Formula; Space group; Method; Hill shear modulus [GPa]; Polycrystalline Young's modulus (Hill) [GPa]; Elastic modulus C11 [GPa]; Elastic modulus C12 [GPa]; Elastic modulus C13 [GPa]; Elastic modulus C33 [GPa]
trigonal Ba3SSe2; P-3m1; PET-MAD-S 1.6 (machine-learned potential); 25.06; 62.52; 73.27; 22.19; 28.55; 65.94